| formula | space group | case | functional | remark | energy of formation [eV] |
|---|---|---|---|---|---|
| AlGaB2P4 | P3m1, trigonal | neutral antisite aluminum on the boron sublattice (site 1 of 2), relative to the pure elements, supercell of 32 atoms | RPBE | doubtful: it includes the strain energy of another functional's geometry | -0.18 |
| CdZnO2 (cadmium zinc oxide) | P3m1, trigonal | neutral vacancy on the zinc sublattice (site 1 of 2), relative to the pure elements, supercell of 32 atoms | GGA-PBEsol | - | 5.66 |
| BN | Fmm2, orthorhombic | neutral hydrogen interstitial defect, B-rich chemical potentials, 24 atoms per supercell, biaxial ε∥ = +0.75% in (010) | MS2 | doubtful: it includes the strain energy of another functional's geometry | 3.37 |
| cassiterite (SnO2) | - | neutral hydrogen interstitial defect, 24-atom cell, Sn-rich growth conditions | r²SCAN | doubtful: it includes the strain energy of another functional's geometry | 1.15 |
| GeBi3SbTe7 | P3m1, trigonal | neutral antisite tellurium on the bismuth sublattice (site 1 of 3), relative to the pure elements, supercell of 36 atoms | rev-vdW-DF2 | - | 1.25 |
| MgZn5Se6 (magnesium zinc selenide) | Pmm2, orthorhombic | neutral vacancy on the zinc sublattice (site 2 of 3), relative to the pure elements, supercell of 24 atoms | LDA | doubtful: it includes the strain energy of another functional's geometry | 3.57 |
| MoVTe4 (molybdenum vanadium telluride) | P-6m2, hexagonal | neutral antisite vanadium on the tellurium sublattice (next to 3 Mo), relative to the pure elements, supercell of 24 atoms | rev-vdW-DF2 | - | 3.12 |
| sinoite (Si2N2O) | - | neutral native silicon interstitial, relative to the pure elements, supercell of 30 atoms | GGA-PBE | doubtful: it includes the strain energy of another functional's geometry | 5.55 |
| HfZr7N8 (hafnium zirconium nitride) | C2/m, monoclinic | neutral vacancy on the zirconium sublattice (site 4 of 4), relative to the pure elements, supercell of 32 atoms | r²SCAN | doubtful | 2.29 |
| Ga-Pb compound GaPb3 | P63/mmc, hexagonal | neutral antisite lead on the gallium sublattice, 24-atom cell, Ga-rich growth conditions | PET-OMat-S (machine-learned potential) | - | -0.20 |
| tetragonal LiInO2 | - | neutral vacancy on the lithium sublattice, 32-atom supercell at +1.2% equibiaxial strain parallel to (001), pure elements as reservoirs | MACE-MPA-0+D3(BJ) (machine-learned potential) | - | 3.92 |
| Ge-I | - | neutral native germanium interstitial, relative to the pure elements, supercell of 32 atoms | GFN1-xTB (tight binding) | doubtful: it includes the strain energy of another functional's geometry | 4.20 |
| zinc-blende BP | F-43m | neutral B-on-P antisite, 54-atom cell, P-rich | GGA-PBE | doubtful | 4.07 |
| Zn4Se2STe | Pm | neutral Te-on-Se antisite (site 1 of 2), 32-atom cell, from the pure elements | PBE+D4 | doubtful: it includes the strain energy of another functional's geometry | 0.68 |
| LiCoAs (lithium cobalt arsenide) | P4/nmm, tetragonal | neutral vacancy on the lithium sublattice, relative to the pure elements, supercell of 24 atoms | SevenNet-l3i5 (machine-learned potential) | - | 1.13 |
| 2H-TaS2 | P63/mmc, hexagonal | neutral vacancy on the tantalum sublattice, 24-atom cell, S-rich growth conditions | MACE-MPA-0 (machine-learned potential) | doubtful: it includes the strain energy of another functional's geometry | 1.98 |